Simulation summary

orthorhombic Cu1 In3 Ni1 in Imma by r2SCAN meta-GGA => width of hyperbolic range 0.00 eV, mean interband ε2 from 800 to 2500 nm 41
hexagonal Bi1 Mg7 in P-6m2 by r2SCAN meta-GGA => width of hyperbolic range 0.00 eV, mean interband ε2 from 800 to 2500 nm 75
monoclinic Pa5 Zr1 in C2/m by r2SCAN meta-GGA => width of hyperbolic range 0.00 eV, mean interband ε2 from 800 to 2500 nm 99
tetragonal Ca2 Ge3 Pd4 Si1 in P-4m2 by r2SCAN meta-GGA => width of hyperbolic range 0.00 eV, mean interband ε2 from 800 to 2500 nm 39
orthorhombic Ba1 Sn4 in Cmcm by r2SCAN meta-GGA => width of hyperbolic range 0.00 eV, mean interband ε2 from 800 to 2500 nm 57
rhombohedral Au2 Mg4 Ni1 in R-3m by r2SCAN meta-GGA => width of hyperbolic range 0.00 eV, mean interband ε2 from 800 to 2500 nm 40
orthorhombic Au5 In1 La6 in Immm by r2SCAN meta-GGA => width of hyperbolic range 0.00 eV, mean interband ε2 from 800 to 2500 nm 34
ScZr5 in Amm2 by r2SCAN meta-GGA => width of hyperbolic range 0.00 eV, mean interband ε2 from 800 to 2500 nm 46
orthorhombic Cu5 Zn3 in Cmmm by r2SCAN meta-GGA => width of hyperbolic range 0.00 eV, mean interband ε2 from 800 to 2500 nm 5.1
monoclinic Hf3 S6 Sc1 in C2/m by r2SCAN meta-GGA => width of hyperbolic range 0.20 eV, mean interband ε2 from 800 to 2500 nm 7.3
tetragonal Mg1 Rh4 Si3 Y2 in P-4m2 by r2SCAN meta-GGA => width of hyperbolic range 0.00 eV, mean interband ε2 from 800 to 2500 nm 36
Sr3Pt2Ga9 in Immm by r2SCAN meta-GGA => width of hyperbolic range 0.00 eV, mean interband ε2 from 800 to 2500 nm 42
tetragonal Pd1 Rh3 Sb4 Sr2 in P-4m2 by r2SCAN meta-GGA => width of hyperbolic range 0.00 eV, mean interband ε2 from 800 to 2500 nm 33
orthorhombic Cu6 Sc1 Y5 in Immm by r2SCAN meta-GGA => width of hyperbolic range 0.00 eV, mean interband ε2 from 800 to 2500 nm 31
monoclinic B2 Co2 Nd1 in P2₁/c by r2SCAN meta-GGA => width of hyperbolic range 0.00 eV, mean interband ε2 from 800 to 2500 nm 35
orthorhombic Ba1 Si4 Y1 in Pbam by r2SCAN meta-GGA => width of hyperbolic range 0.00 eV, mean interband ε2 from 800 to 2500 nm 45
orthorhombic Au2 Zn9 Zr3 in Immm by r2SCAN meta-GGA => width of hyperbolic range 0.00 eV, mean interband ε2 from 800 to 2500 nm 44
monoclinic Au4 Bi2 Ga1 Sb1 in P2/m by r2SCAN meta-GGA => width of hyperbolic range 0.00 eV, mean interband ε2 from 800 to 2500 nm 68
La6Ga5Al in Immm by r2SCAN meta-GGA => width of hyperbolic range 0.00 eV, mean interband ε2 from 800 to 2500 nm 38
orthorhombic S4 Y3 in Cmmm by r2SCAN meta-GGA => width of hyperbolic range 0.28 eV, mean interband ε2 from 800 to 2500 nm 0.17
tetragonal Mg2 Sr1 Zn4 in I4/mmm by r2SCAN meta-GGA => width of hyperbolic range 0.00 eV, mean interband ε2 from 800 to 2500 nm 47
YMg5 in P-62m by r2SCAN meta-GGA => width of hyperbolic range 0.00 eV, mean interband ε2 from 800 to 2500 nm 52
AuZn5Ga2 in Cm by r2SCAN meta-GGA => width of hyperbolic range 0.00 eV, mean interband ε2 from 800 to 2500 nm 52
NdAu2Al2 in P4/nmm by r2SCAN meta-GGA => width of hyperbolic range 0.00 eV, mean interband ε2 from 800 to 2500 nm 29